Calculated properties

Formula  Symmetry  Case  Method  Volume [Å³ per atom]
Ge<sub>2</sub>MgSe<sub>2</sub>Te  Immm, No. 71  -  LDA  22.4
intermetallic Ti<sub>2</sub>W<sub>3</sub>  R-3m, No. 166  +2% biaxial strain in the (0001) plane  GGA-PBEsol  15.9
intermetallic MgSc<sub>2</sub>In  Pmmm, No. 47  -  MS-B86bl  23.1
strontium molybdenum trioxide  C2/m, No. 12  -  PET-MAD-S 1.6 (machine-learned potential)  12.5
ZnCd<sub>2</sub>C<sub>3</sub>N<sub>6</sub>  C2/m, No. 12  -  GGA-PBEsol  12.1
magnesium tantalum nitride (Mg<sub>2</sub>TaN<sub>3</sub>)  Cmc2<sub>1</sub>, No. 36  -  r²SCAN  13.2
intermetallic TaRh  P4/mmm, No. 123  -  r2SCAN+SOC  15.6
CuCNTe  R3m, No. 160  -  r²SCAN  23.3
VTaNb  I4mm  -  r2SCAN-L  16.6
Sn<sub>2</sub>GePb<sub>5</sub>  P3m1, No. 156  -  LAK  41.2
intermetallic CuZn<sub>2</sub>Al<sub>6</sub>  P-62m, No. 189  -  GGA-PBEsol  15.2
Ag3NiIn2  Pm  -  SevenNet-0 (machine-learned potential)  18.1